Computed values

[scalar-relativistic r²SCAN] two-atom system of uncharged Mn and Cs in free space, Φ = V/VC, with VC the bare-nucleus Coulomb repulsion, lowest electronic state found (remark: not checked against measurements): screening function φ(1.3 Å) = 0.00308, screening function φ(1.4 Å) = 0.00223, screening function φ(1.5 Å) = 0.00161, screening function φ(1.6 Å) = 0.00116, screening function φ(1.8 Å) = 0.000640, screening function φ(2 Å) = 0.000356
[scalar-relativistic r²SCAN] two-atom system of uncharged Al and Ca in free space, Φ = V/VC, with VC the bare-nucleus Coulomb repulsion, lowest electronic state found (remark: not checked against measurements): screening function φ(0.45 Å) = 0.103, screening function φ(0.5 Å) = 0.0843, screening function φ(0.6 Å) = 0.0595, screening function φ(0.7 Å) = 0.0446, screening function φ(0.8 Å) = 0.0350, screening function φ(0.9 Å) = 0.0276
[scalar-relativistic r²SCAN] two-atom system of uncharged Sr and Ag in free space, Φ = V/VC, with VC the bare-nucleus Coulomb repulsion, lowest electronic state found (remark: not checked against measurements): screening function φ(1.3 Å) = 0.00272, screening function φ(1.4 Å) = 0.00193, screening function φ(1.5 Å) = 0.00137, screening function φ(1.6 Å) = 0.000965, screening function φ(1.8 Å) = 0.000456, screening function φ(2 Å) = 0.000182
[scalar-relativistic r²SCAN] two-atom system of uncharged Be and Ti in free space, Φ = V/VC, with VC the bare-nucleus Coulomb repulsion, lowest electronic state found (remark: not checked against measurements; r2SCAN's free Ti atom has a configuration that isn't the lowest in CCSD(T)): screening function φ(2 Å) = -0.000543, screening function φ(2.2 Å) = -0.00147
[scalar-relativistic r²SCAN] an isolated pair of neutral F and K atoms, lowest electronic state found, the interaction energy over the bare nuclei's repulsion (remark: not checked against measurements): screening function φ(0.125 Å) = 0.445, screening function φ(0.15 Å) = 0.393, screening function φ(0.2 Å) = 0.308, screening function φ(0.25 Å) = 0.241, screening function φ(0.3 Å) = 0.193, screening function φ(0.35 Å) = 0.157
[scalar-relativistic r²SCAN] an isolated pair of neutral V and Ga atoms, lowest electronic state found, the interaction energy over the bare nuclei's repulsion (remark: not checked against measurements): screening function φ(0.25 Å) = 0.188, screening function φ(0.3 Å) = 0.146, screening function φ(0.35 Å) = 0.117, screening function φ(0.4 Å) = 0.0952, screening function φ(0.45 Å) = 0.0745, screening function φ(0.5 Å) = 0.0584
[scalar-relativistic r²SCAN] two-atom system of uncharged Tc and Au in free space, Φ = V/VC, with VC the bare-nucleus Coulomb repulsion, lowest electronic state found (remark: not checked against measurements; r2SCAN's free Tc atom has a configuration that isn't the lowest in CCSD(T)): screening function φ(1.8 Å) = 0.000190, screening function φ(2 Å) = 3.71e-06, screening function φ(2.2 Å) = -9.21e-05
[scalar-relativistic r²SCAN] two-atom system of uncharged Be and Te in free space, Φ = V/VC, with VC the bare-nucleus Coulomb repulsion, lowest electronic state found (remark: not checked against measurements): screening function φ(0.9 Å) = 0.0203, screening function φ(1 Å) = 0.0149, screening function φ(1.1 Å) = 0.0110, screening function φ(1.2 Å) = 0.00793, screening function φ(1.3 Å) = 0.00545, screening function φ(1.4 Å) = 0.00344
[scalar-relativistic r²SCAN] two-atom system of uncharged N and Ta in free space, Φ = V/VC, with VC the bare-nucleus Coulomb repulsion, lowest electronic state found (remark: not checked against measurements; lacks spin-orbit coupling, which matters here): screening function φ(0.8 Å) = 0.0143, screening function φ(0.9 Å) = 0.00904, screening function φ(1 Å) = 0.00546, screening function φ(1.1 Å) = 0.00304, screening function φ(1.2 Å) = 0.00138, screening function φ(1.3 Å) = 0.000212
[scalar-relativistic r²SCAN] two-atom system of uncharged Kr and In in free space, Φ = V/VC, with VC the bare-nucleus Coulomb repulsion, lowest electronic state found (remark: not checked against measurements): screening function φ(0.3 Å) = 0.124, screening function φ(0.35 Å) = 0.0985, screening function φ(0.4 Å) = 0.0796, screening function φ(0.45 Å) = 0.0630, screening function φ(0.5 Å) = 0.0507, screening function φ(0.6 Å) = 0.0346
[scalar-relativistic r²SCAN] two-atom system of uncharged Sc and As in free space, Φ = V/VC, with VC the bare-nucleus Coulomb repulsion, lowest electronic state found (remark: not checked against measurements): screening function φ(0.6 Å) = 0.0407, screening function φ(0.7 Å) = 0.0287, screening function φ(0.8 Å) = 0.0209, screening function φ(0.9 Å) = 0.0153, screening function φ(1 Å) = 0.0110, screening function φ(1.1 Å) = 0.00781
[scalar-relativistic r²SCAN] an isolated pair of neutral Ni and Y atoms, lowest electronic state found, the interaction energy over the bare nuclei's repulsion (remark: not checked against measurements): screening function φ(0.6 Å) = 0.0374, screening function φ(0.7 Å) = 0.0239, screening function φ(0.8 Å) = 0.0152, screening function φ(0.9 Å) = 0.00988, screening function φ(1 Å) = 0.00653, screening function φ(1.1 Å) = 0.00431
[scalar-relativistic r²SCAN] two-atom system of uncharged As and Ba in free space, Φ = V/VC, with VC the bare-nucleus Coulomb repulsion, lowest electronic state found (remark: not checked against measurements): screening function φ(2.2 Å) = -5.38e-05, screening function φ(2.4 Å) = -0.000167
[scalar-relativistic r²SCAN] an isolated pair of neutral Se and Hf atoms, lowest electronic state found, the interaction energy over the bare nuclei's repulsion (remark: not checked against measurements; lacks spin-orbit coupling, which matters here): screening function φ(1.6 Å) = 0.000465, screening function φ(1.8 Å) = 1.26e-05, screening function φ(2 Å) = -0.000226, screening function φ(2.2 Å) = -0.000335
[scalar-relativistic r²SCAN] an isolated pair of neutral Mn and As atoms, lowest electronic state found, the interaction energy over the bare nuclei's repulsion (remark: not checked against measurements): screening function φ(0.6 Å) = 0.0369, screening function φ(0.7 Å) = 0.0259, screening function φ(0.8 Å) = 0.0182, screening function φ(0.9 Å) = 0.0126, screening function φ(1 Å) = 0.00872, screening function φ(1.1 Å) = 0.00601
[scalar-relativistic r²SCAN] two-atom system of uncharged K and Mn in free space, Φ = V/VC, with VC the bare-nucleus Coulomb repulsion, lowest electronic state found (remark: not checked against measurements): screening function φ(0.2 Å) = 0.265, screening function φ(0.25 Å) = 0.207, screening function φ(0.3 Å) = 0.162, screening function φ(0.35 Å) = 0.127, screening function φ(0.4 Å) = 0.101, screening function φ(0.45 Å) = 0.0820
[scalar-relativistic r²SCAN] an isolated pair of neutral Pd and W atoms, lowest electronic state found, the interaction energy over the bare nuclei's repulsion (remark: not checked against measurements): screening function φ(0.4 Å) = 0.0626, screening function φ(0.45 Å) = 0.0487, screening function φ(0.5 Å) = 0.0382, screening function φ(0.6 Å) = 0.0246, screening function φ(0.7 Å) = 0.0164, screening function φ(0.8 Å) = 0.0109
[scalar-relativistic r²SCAN] two-atom system of uncharged Pd and Tl in free space, Φ = V/VC, with VC the bare-nucleus Coulomb repulsion, lowest electronic state found (remark: not checked against measurements): screening function φ(0.4 Å) = 0.0617, screening function φ(0.45 Å) = 0.0485, screening function φ(0.5 Å) = 0.0388, screening function φ(0.6 Å) = 0.0259, screening function φ(0.7 Å) = 0.0174, screening function φ(0.8 Å) = 0.0118
[scalar-relativistic r²SCAN] two-atom system of uncharged C and Tl in free space, Φ = V/VC, with VC the bare-nucleus Coulomb repulsion, lowest electronic state found (remark: not checked against measurements; lacks spin-orbit coupling, which matters here): screening function φ(0.8 Å) = 0.0175, screening function φ(0.9 Å) = 0.0121, screening function φ(1 Å) = 0.00835, screening function φ(1.1 Å) = 0.00574, screening function φ(1.2 Å) = 0.00386, screening function φ(1.3 Å) = 0.00251
[scalar-relativistic r²SCAN] two-atom system of uncharged S and Bi in free space, Φ = V/VC, with VC the bare-nucleus Coulomb repulsion, lowest electronic state found (remark: not checked against measurements): screening function φ(0.3 Å) = 0.123, screening function φ(0.35 Å) = 0.0967, screening function φ(0.4 Å) = 0.0771, screening function φ(0.45 Å) = 0.0620, screening function φ(0.5 Å) = 0.0504, screening function φ(0.6 Å) = 0.0347
[scalar-relativistic r²SCAN] pair of neutral Si atoms in vacuum, Φ = V/VC, with VC the bare-nucleus Coulomb repulsion, lowest electronic state found (remark: not checked against measurements): screening function φ(0.125 Å) = 0.444, screening function φ(0.15 Å) = 0.392, screening function φ(0.2 Å) = 0.306, screening function φ(0.25 Å) = 0.240, screening function φ(0.3 Å) = 0.193, screening function φ(0.35 Å) = 0.159
[scalar-relativistic r²SCAN] two-atom system of uncharged Ca and Ir in free space, Φ = V/VC, with VC the bare-nucleus Coulomb repulsion, lowest electronic state found (remark: not checked against measurements): screening function φ(0.3 Å) = 0.119, screening function φ(0.35 Å) = 0.0927, screening function φ(0.4 Å) = 0.0729, screening function φ(0.45 Å) = 0.0577, screening function φ(0.5 Å) = 0.0462, screening function φ(0.6 Å) = 0.0307
[scalar-relativistic r²SCAN] two-atom system of uncharged Fe and Mo in free space, Φ = V/VC, with VC the bare-nucleus Coulomb repulsion, lowest electronic state found (remark: not checked against measurements): screening function φ(1.2 Å) = 0.00244, screening function φ(1.3 Å) = 0.00141, screening function φ(1.4 Å) = 0.000759, screening function φ(1.5 Å) = 0.000359, screening function φ(1.6 Å) = 0.000134, screening function φ(1.8 Å) = -2.68e-05
[scalar-relativistic r²SCAN] two-atom system of uncharged Rb and Y in free space, Φ = V/VC, with VC the bare-nucleus Coulomb repulsion, lowest electronic state found (remark: not checked against measurements): screening function φ(2.2 Å) = 0.000329, screening function φ(2.4 Å) = 0.000176, screening function φ(2.6 Å) = 8.44e-05, screening function φ(2.8 Å) = 2.58e-05, screening function φ(3 Å) = -1.28e-05, screening function φ(3.25 Å) = -4.04e-05